Calculations on the (1 0 0) facet of SrZn2Ge2 (P4/nmm) (6.5 Å thick film) with rev-vdW-DF2 (remark: doubtful) yield a density of states within about 0.2 eV of the Fermi level of 0.433 states/eV per atom. Calculations on the (10-10) facet of ordered Ta1.5Nb1.5Pt (R32) (4.2 Å thick film) with HSE yield a density of states within about 0.2 eV of the Fermi level of 0.648 states/eV per atom. Calculations on the (11-20) facet of Cu6Al (R-3m) (5.2 Å thick film) with r²SCAN yield a density of states within about 0.2 eV of the Fermi level of 0.369 states/eV per atom. With GGA-PBEsol, we obtain for a (11-20) surface slab of BaMgAu2 (about 14 Å thick, orientation given in the ordered crystal's axes, with silver in place of the outermost gold) a density of states within about 0.2 eV of the Fermi level of 0.552 states/eV per atom. Calculations on the (1 1 0) facet of HfPdAgAl (F-43m) (6.8 Å thick film) with optB86b-vdW (remark: doubtful) yield a density of states within about 0.2 eV of the Fermi level of 0.745 states/eV per atom. With r²SCAN, we obtain for MgScZr (I4mm) a density of states within about 0.2 eV of the Fermi level of 0.787 states/eV per atom and a mean Fermi velocity of 2.659 10⁵ m/s. With r²SCAN, we obtain for a (100) surface slab of ScZr2Co (~9 Å thick, indexed on the ordered crystal's axes) a density of states within about 0.2 eV of the Fermi level of 1.281 states/eV per atom. Calculations on the (1 0 0) facet of PtAu3 (I4/mmm) (10.3 Å thick film) with DFT-LDA (remark: doubtful) yield a density of states within about 0.2 eV of the Fermi level of 0.334 states/eV per atom. With r²SCAN, we obtain for the (0 0 1) facet of ReTe2 (Pa-3) (9.8 Å thick film) a density of states within about 0.2 eV of the Fermi level of 0.443 states/eV per atom. Calculations on the (0 1 0) facet of Pd2Cu3Ga8 (Cmmm) (18.4 Å thick film) with HSE (remark: doubtful) yield a density of states within about 0.2 eV of the Fermi level of 0.227 states/eV per atom. With HSE03, we obtain for the (10-10) facet of MgRh3In2 (P-3m1) (11.6 Å thick film) a density of states within about 0.2 eV of the Fermi level of 0.297 states/eV per atom. Calculations on the (1 0 0) facet of TiNi2Al5 (I4/mmm) (5.9 Å thick film) with HSE yield a density of states within about 0.2 eV of the Fermi level of 0.279 states/eV per atom. With r²SCAN, we obtain for TiVC (R3m) a density of states within about 0.2 eV of the Fermi level of 0.833 states/eV per atom and a mean Fermi velocity of 2.824 10⁵ m/s. With GGA-PBEsol, we obtain for the (10-10) surface of Co3Zn (R-3m) (5.1 Å film) a density of states within about 0.2 eV of the Fermi level of 1.117 states/eV per atom, a spin polarisation near the Fermi level of -61.86 % and a largest spin moment on one atom of 1.838 μB. With r²SCAN, we obtain for the (100) surface of ScAsTe (P4/nmm) (5.8 Å film) a density of states within about 0.2 eV of the Fermi level of 0.597 states/eV per atom. Calculations on the (0 0 1) facet of Zr2O (Pnnm) (9.6 Å thick film) with GGA-PBEsol yield a density of states within about 0.2 eV of the Fermi level of 0.771 states/eV per atom. With GGA-PBEsol, we obtain for the (1 1 0) facet of Fe4CoSi (P4/mmm) (7.9 Å thick film) a density of states within about 0.2 eV of the Fermi level of 0.774 states/eV per atom, a spin polarisation near the Fermi level of -26.76 % and a largest spin moment on one atom of 2.798 μB. With TM, we obtain for a 2D slab of TaSe2 (Cmce) (number of layers: 1) a density of states within about 0.2 eV of the Fermi level of 0.832 states/eV per atom. Calculations on the (100) surface of Fe3Ni2 (Pmna) (6.0 Å film) with HSE (remark: doubtful: the cells may be in different spin or electronic states, so their differences needn't come from the stated change) yield a density of states within about 0.2 eV of the Fermi level of 0.457 states/eV per atom, a spin polarisation near the Fermi level of -41.53 % and a largest spin moment on one atom of 3.222 μB. With DFT-LDA, we obtain for PdAuNiSn2 (P3m1) a density of states within about 0.2 eV of the Fermi level of 0.417 states/eV per atom. Calculations on RhCo3 (P4/mmm) with OFR2 yield a density of states within about 0.2 eV of the Fermi level of 1.151 states/eV per atom, a mean Fermi velocity of 3.227 10⁵ m/s, a spin polarisation near the Fermi level of -50.10 % and a largest spin moment on one atom of 1.772 μB. With GGA-PBEsol, we obtain for the (11-20) facet of HfZrNb2N4 (P3m1) (6.1 Å thick film) a density of states within about 0.2 eV of the Fermi level of 0.651 states/eV per atom. Calculations on a (10-11) film of Ti2Ta (about 9 Å thick, with Hf for the outermost Ti) with HSE yield a density of states within about 0.2 eV of the Fermi level of 1.014 states/eV per atom. With SG4, we obtain for a 2D slab of YGaI (P-3m1) (2 layers thick) a density of states within about 0.2 eV of the Fermi level of 0.260 states/eV per atom. Calculations on the (110) surface of MgPd2Sb (Fm-3m) (6.8 Å film) with r²SCAN yield a density of states within about 0.2 eV of the Fermi level of 0.533 states/eV per atom. Calculations on the (1 0 0) facet of SrNi2Si2N (I4/mmm) (9.5 Å thick film) with vdW-DF-cx yield a density of states within about 0.2 eV of the Fermi level of 0.485 states/eV per atom. Calculations on the (11-20) facet of VCo2NiSi5 (P3m1) (3.8 Å thick film) with r²SCAN yield a density of states within about 0.2 eV of the Fermi level of 0.600 states/eV per atom. With HSE12s, we obtain for W4Mo4Cr (Fmmm) a density of states within about 0.2 eV of the Fermi level of 0.436 states/eV per atom. Calculations on the (10-11) surface of MgNi6Ge6 (P6/mmm) (7.6 Å film) with r2SCAN+rVV10 yield a density of states within about 0.2 eV of the Fermi level of 0.464 states/eV per atom. Calculations on the (11-20) facet of ordered Hf0.5Ti0.5Ni (R-3m) (6.2 Å thick film) with HSE yield a density of states within about 0.2 eV of the Fermi level of 0.627 states/eV per atom. Calculations on the (10-10) surface of ZrNb2CN2 (P-3m1) (10.9 Å film) with TM yield a density of states within about 0.2 eV of the Fermi level of 0.366 states/eV per atom. With DFT-LDA, we obtain for the (11-20) facet of UCuGe (P-6m2) (8.2 Å thick film) a density of states within about 0.2 eV of the Fermi level of 2.935 states/eV per atom, a spin polarisation near the Fermi level of 66.48 % and a largest spin moment on one atom of 2.026 μB.